Simulation summary

We ran MS0 on the (110) surface of NaLi2Sb in Fm-3m (12.0 Å film) and found that its ionization energy is 3.82 eV.

We ran HSE06 on the (1 1 0) facet of cubic magnesium peroxide in Pa-3, No. 205 (t_film = 6.8 Å) and found that its ionization energy is 6.26 eV.